- non-crystalline Si3N4 with 4.3 surface NH2 and 4.3 surface NH per square nanometer, reaction N-[C3H7Cl2Si]* + MoCl5 → N-MoCl4* + [C3H7Cl2Si]Cl at a full inhibitor layer of trichloro(propyl)silane (bound by Si(nPr)Cl3 + H* → SiC3H7Cl2* + HCl; 2.6 per nm²), less one molecule per cell,, 1.16 nm² cell: HSE06-D3(BJ)//r2SCAN+rVV10 (remark: not checked against measurements; its edge-sharing tetrahedra may be unusually reactive; one patch of a glass that a learned potential made; the slab has a lower form) reaction energy (from the separated reactants to the adsorbed products) -2.62 eV
- the reaction CH3CH2CH* → CH3CH2C* + H* on Si-terminated tetragonal MoSi2(112): optB88-vdW//rev-vdW-DF2 (remark: not checked against measurements) reaction energy (each species adsorbed separately) -0.35 eV
- elementary step CH3* → CH2* + H* over Rh(111) in the presence of 7.9 preadsorbed CH3 species per nm², 1.01 nm² cell: optB88-vdW//rev-vdW-DF2 (remark: not checked against measurements; the layer rearranges into a higher form than its reference, and a lower one may exist; the search may have missed a lower arrangement of the layer) reaction energy (each species adsorbed separately) 0.28 eV
- methylated amorphous SiO2 (a model of SiOCH), with 2.8 Si-CH3 and 1.4 OH per nm², reaction O-H* + MoCl5 → O-MoCl4* + HCl at a full inhibitor layer of bis(dimethylamino)dimethylsilane (bound by SiMe2(NMe2)2 + H* → SiC4H12N* + C2H7N; 0.7 per nm²), 1.45 nm² cell: HSE06-D3(BJ)//r2SCAN+rVV10 (remark: not checked against measurements; one patch of a glass that a learned potential made; the slab may have a lower form) reaction energy (from the separated reactants to the adsorbed products) 0.62 eV, reaction energy (from the separated reactants to the separated products) 0.85 eV
- cyclo[C(CHCH3)CHCH(O)CHCH]* + * → cyclo[C(CCH3)CHCH(O)CHCH]* + H* over Ru(10-11): r2SCAN+rVV10//rev-vdW-DF2 (remark: not checked against measurements) reaction energy (each species adsorbed separately) -0.26 eV
- hydroxylated monoclinic ZrO2(-111), with 4.5 bridging OH per nm², reaction O-H* + HfCp2Cl2 → O-Hf(C5H5)2Cl* + HCl (HfCp2Cl2 = dichlorobis(cyclopentadienyl)hafnium), 1.33 nm² cell: r2SCAN+rVV10 (remark: not checked against measurements) reaction energy (from the separated reactants to the separated products) -0.63 eV
- dissociation of adsorbed CO2 into adsorbed CO and O on the Al/Ir-terminated IrAl(110) surface: r2SCAN+rVV10//rev-vdW-DF2 (remark: not checked against measurements) reaction energy (each species adsorbed separately) -1.36 eV
- amorphous HfO2 with 6.7 OH per nm², reaction O-H* + HfI4 → O-HfI3* + HI at a full inhibitor layer of acetylacetone (enol) (bound by Hacac + OH* → C5H7O2* + H2O; 3.3 per nm²), 1.19 nm² cell: HSE06-D3(BJ)//r2SCAN+rVV10 (remark: not checked against measurements; a surface atom is drawn up, over an unknown barrier; one patch of a glass that a learned potential made) reaction energy (from the separated reactants to the adsorbed products) -0.41 eV, reaction energy (from the separated reactants to the separated products) 0.06 eV
- *MoBr4 → *MoBr3 + *Br on Mo(110) predosed with iodine to 5.3 atoms nm⁻², 1.12 nm² cell: optB88-vdW//rev-vdW-DF2 (remark: this method puts whole depositions too far uphill; the layer rearranges into a higher form than its reference, and a lower one may exist) reaction energy (each species adsorbed separately) -0.74 eV
- Langmuir–Hinshelwood reaction between MoO(NH)Cl2* and H* giving MoO(NH)Cl* and HCl* on Mo/N-terminated beta-Mo2N(001): rev-vdW-DF2 (remark: this method puts whole depositions too far uphill) reaction energy (each species adsorbed separately) 2.31 eV
- organosilicate glass (SiCOH) with CH3/Si = 1/3 (Si30C10O55H30 model), reaction Si-O + NH3 → Si-NH2 + H-O of one molecule with one Si-O bond, at one 1.63 Å bond picked for a low product, with the attacked Si bonded to 3 O and 1 C, and the leaving O to 2 Si at an angle of 151° to the bond: rev-vdW-DF2 on r2SCAN+rVV10 geometries (remark: the same calculation in r2SCAN+rVV10 missed its lab check on reaction energies; the glass is a bond-switching model) reaction energy (from the free gas and the empty glass, negative if favourable) -0.20 eV
- conversion of cyclo[CCH2CHCHCHCH2CH2CH]* to cyclo[CCHCH2CH2CHCHCHCH]* + H* over IrSi(011) (Si-terminated, axes chosen so that b < a < c): optB88-vdW//rev-vdW-DF2 (remark: not checked against measurements) reaction energy (each species adsorbed separately) 0.19 eV
- step WO(OH)Cl2* + H* → WOCl2* + H2O* on the Si-terminated (112) facet of the tetragonal phase of WSi2: rev-vdW-DF2 (remark: this method puts whole depositions too far uphill; the surface itself rearranges) reaction energy (each species adsorbed separately) 0.90 eV
- *CH2N → *HCN + *H over Cu(111): RPBE//rev-vdW-DF2 (remark: not checked against measurements) reaction energy (each species adsorbed separately) 0.43 eV
- TaF(a) → Ta(a) + F(a) dissociation step on the Si-terminated TaSi2(10-12) facet: r2SCAN+rVV10//rev-vdW-DF2 (remark: this method puts whole depositions too far uphill) reaction energy (each species adsorbed separately) 1.44 eV
- reaction SiH3Cl* → SiH3* + Cl* on Si-terminated C54-TiSi2(111) precovered with 10.3 Cl per nm², 1.36 nm² cell: rev-vdW-DF2 (remark: not checked against measurements; the surface itself rearranges; the layer rearranges into a lower form than its reference; the layer has a lower arrangement that the search missed; may include a further rebuilding of the surface) reaction energy (each species adsorbed separately) 0.75 eV
- Si(100)-(2×1), with one Cl on each dimer atom, etch step (*Ge)SiCl3 + *Ge-Cl → *Ge-*Ge + SiCl4(g) (SiCl4 leaving, with a neighbour's Cl; once the site has reacted with 2 Cl2; Ge in place of three of the site's Si neighbours), 1.18 nm² cell: RPBE//r2SCAN+rVV10 (remark: r2SCAN+rVV10 missed its lab check on desorption; includes the strain of a crowded layer; other bonds change too) reaction energy (to the separated products) -3.41 eV
- AlH(N(CH3)2)* → AlH* + N(CH3)2* on the W(110) surface: optB88-vdW//rev-vdW-DF2 (remark: this method puts whole depositions too far uphill) reaction energy (each species adsorbed separately) 0.09 eV
- bare Co(0001), reaction Hacac → acac* + H* (by O-H scission; Hacac = acetylacetone (enol)), 0.84 nm² cell: RPBE//r2SCAN+rVV10 (remark: not checked against measurements) reaction energy (from the separated reactants to the adsorbed products) 0.54 eV
- CH3C* → CH2C* + H* on Si-terminated HfSi(210) (b < c < a): rev-vdW-DF2 (remark: not checked against measurements) reaction energy (each species adsorbed separately) 0.21 eV
- the reaction CH2CCHCH* → CH2CCHC* + H* on Si-terminated PtSi(011) (axes b < a < c): r2SCAN+rVV10//rev-vdW-DF2 (remark: not checked against measurements) reaction energy (each species adsorbed separately) 1.11 eV
- the reaction RhH(PF3)4* → Rh(PF3)4* + H* on Si-terminated MnP-type RhSi(011) (axes b < a < c): RPBE//rev-vdW-DF2 (remark: this method puts whole depositions too far uphill) reaction energy (each species adsorbed separately) 0.35 eV
- pristine (100) surface of TiN, reaction RuCp2 → C10H9Ru* + H* (by C-H scission, on the surface's metal atoms; RuCp2 = bis(cyclopentadienyl)ruthenium), 1.16 nm² cell: rev-vdW-DF2//r2SCAN+rVV10 (remark: not checked against measurements; a structure isn't fully relaxed) reaction energy (from the separated reactants to the adsorbed products) 0.83 eV
- Ta(NH)Br* dissociation to Ta(NH)* + Br* over ε-TaN(10-11) with N termination: RPBE//rev-vdW-DF2 (remark: this method puts whole depositions too far uphill) reaction energy (each species adsorbed separately) 0.50 eV